Simulation summary

r²SCAN with HSE06 band edges run on ZrB₂/GaSb(100) interface (remark: this method failed a lab check: a barrier's change between two contacts on one III–V crystal; this method failed a lab check: a barrier's change between two nitrides or other such compounds on Si or Ge) finished: E_c − E_F at the interface = 0.54 eV, E_F − E_v at the interface = 0.00 eV
r²SCAN+rVV10 run on zircon-type HfSiO₄(100)/CaFe2O4-type SrIn₂O₄(100) interface finished: ideal work of separation (W_sep) = 1.80 J/m^2, shortest distance across the interface = 2.12 Å, interface dipole Δ = 1.41 eV
r²SCAN+rVV10 with HSE06 band edges run on R3m InSe(0001) on I-42d AgGaSe2(110) finished: VBO (film − the substrate) = 0.33 eV, CBO (film − the substrate) = 0.07 eV
r²SCAN with HSE06 band edges run on Mo3Si on N-terminated diamond(001) (remark: this method failed its lab check) finished: E_c − E_F at the interface = 3.44 eV, E_F − E_v at the interface = 1.85 eV
r²SCAN+rVV10 run on Fm-3m Rh(100) on 4H SiC(10-10) (remark: this method failed a lab check: work of separation) finished: ideal work of separation (W_sep) = 3.99 J/m^2
r²SCAN+rVV10 run on tetragonal WSi₂(110)/hexagonal MoSe₂(0001) interface finished: shortest distance across the interface = 2.60 Å, interface dipole Δ = -0.11 eV
HSE06+SOC run on junction between InP and In₀.₇₅Al₀.₂₅As₀.₇₅P₀.₂₅, (001) orientation, at the in-plane lattice constant of InP finished: CBO (second layer − the first layer) = -0.011 eV, VBO (first layer − the second layer) = -0.257 eV, theoretical bandgap of the first layer = 1.384 eV, theoretical bandgap of the second layer = 1.116 eV
r²SCAN+rVV10 with HSE06 band edges run on P-4m2 AlGaAs2(100) [zincblende (110)] on P-4m2 Ga2AsP(112) [zincblende (110)], fit 4 (remark: not checked against measurements) finished: VBO (film − the substrate) = -0.06 eV, CBO (film − the substrate) = -0.07 eV
HSE06 hybrid DFT run on I-42d AgAlTe2(103) on I-42d CuInTe2(103), fit 2 (remark: not checked against measurements) finished: VBO (film − the substrate) = -0.42 eV, CBO (film − the substrate) = 0.70 eV
r²SCAN+rVV10 run on cubic YPd₃(100)/cubic NbO(100) interface finished: ideal work of separation (W_sep) = 4.42 J/m^2, shortest distance across the interface = 2.35 Å, work function of the film minus that of the substrate = 1.44 eV
r2SCAN meta-GGA run on YZn on diamond(110) finished: energy per unit interface area = 3.38 J/m^2
r²SCAN+rVV10 run on Sr(111)–HfC(110) (rock salt type) interface finished: metal–substrate distance = 2.02 Å
r²SCAN+rVV10 with HSE06 band edges run on rhombohedral YOF(0001)/cubic Cs₂PbCl₆(111) heterostructure finished: VBO (film − the substrate) = 0.44 eV, CBO (film − the substrate) = 4.67 eV
r²SCAN+rVV10 run on hexagonal PtSb(10-11)/tetragonal InGaSb₂(001) [zincblende (100)] interface finished: shortest distance across the interface = 2.57 Å, interface dipole Δ = 0.93 eV
r²SCAN+rVV10 run on NaCl-type NdS(100)/γ′-Cu₃Al(001) interface finished: ideal work of separation (W_sep) = 1.89 J/m^2, shortest distance across the interface = 2.37 Å, work function of the film minus that of the substrate = -2.46 eV
HSE06 hybrid DFT run on sulfur impurity on the arsenic site at the Al(001)/GaAs(001) interface, arsenic-terminated, 1.56×10¹⁴ per cm² (remark: an idealized interface; the same calculation in r2SCAN failed its lab check on Si and Ge) finished: E(As site, bulk GaAs) − E(main interface site) = 1.01 eV, solute energy measured from the principal interface site (substitutional for As, third GaAs atomic plane) = 0.36 eV, energy on the As site in the first atomic layer of GaAs relative to the main interface site = 0.00 eV
r²SCAN+rVV10 run on tetragonal Ta₂B(001)/tetragonal Zr₃Te(100) interface finished: ideal work of separation (W_sep) = 3.22 J/m^2, shortest distance across the interface = 2.33 Å, work function of the film minus that of the substrate = 2.12 eV
r²SCAN+rVV10 run on cubic LuRh₂(110)/loellingite FeAs₂(010) interface finished: shortest distance across the interface = 2.36 Å, interface dipole Δ = -0.83 eV
r²SCAN with HSE06 band edges run on Y on Ge(001) finished: E_c − E_F at the interface = 0.20 eV, E_F − E_v at the interface = 0.45 eV
a dielectric-dependent hybrid+SOC run on junction between SrSnₓTi₁₋ₓO₃ (x = 0.5) and SrₓPb₁₋ₓTiO₃ (x = 0.5), (001) orientation, at the in-plane lattice constant of KTaO₃ finished: VBO (first layer − the second layer) = -1.260 eV, theoretical bandgap of the first layer = 5.191 eV, theoretical bandgap of the second layer = 2.618 eV
r2SCAN meta-GGA run on LaTi on amorphous HfSiO4 (remark: a learned potential made the glass; this method failed a lab check: effective work function on HfO₂) finished: effective work function of the metal on the dielectric = 3.658 eV
r²SCAN+rVV10 run on hexagonal ScB₂(10-11)/rhombohedral Ni₃S₂(10-11) interface finished: ideal work of separation (W_sep) = 2.43 J/m^2, shortest distance across the interface = 1.93 Å, work function of the film minus that of the substrate = -0.92 eV
r²SCAN+rVV10 run on tetragonal Ti₅Te₄(110)/triclinic HfZrO₄(001) [baddeleyite (001)] interface finished: shortest distance across the interface = 1.99 Å, interface dipole Δ = 0.00 eV
HSE06 hybrid DFT run on Ge_Si at the graded SiO₂/Si(001) interface, 1.69×10¹⁴ per cm² (remark: energies inside the oxide are probably several eV too high; an idealized interface; this method failed its lab check) finished: energy change on moving the impurity from the main interface site to a substitutional site in the silicon interior = 0.07 eV, E_rel (substitutional, Si atomic layer 2, main interface site = 0) = 0.00 eV, E(Si site, bulk SiO₂) − E(main interface site) = 3.82 eV